Computed values

HSE06 on r2SCAN geometries run on amorphous phase of In-Ga-Zn-O with 3:2:1 cation stoichiometry, O atom (bonded to 2 In and 1 Ga; 3.49 Å from the defect) at an O vacancy (charge +2; the missing O was bonded to 1 In, 2 Ga and 1 Zn; nearest metals In at 2.3 Å, Ga at 2.3 Å, Ga at 2.4 Å, Zn at 2.9 Å and Ga at 3.0 Å) (remark: such values missed their lab check; a learned potential made the glass) finished: ¹⁷O quadrupolar coupling constant C_Q = 5.01 MHz
DFT-r2SCAN run on amorphous In-Ga-O with In:Ga = 1:1, O atom (bonded to 2 In and 1 Ga; 3.33 Å from the defect) at an O vacancy holding one H (charge -1; as H on metal; the missing O was bonded to 1 In and 3 Ga; nearest metals In at 1.5 Å, Ga at 1.7 Å, Ga at 2.1 Å, Ga at 2.7 Å and Ga at 3.0 Å) (remark: such values missed their lab check; a learned potential made the glass; metals trap two of the electrons, and in HSE06 such forms are almost never as stable as charge +1; includes a lasting rearrangement of the glass) finished: ¹⁷O quadrupolar coupling constant C_Q = 4.15 MHz, asymmetry parameter η of the electric field gradient tensor = 0.25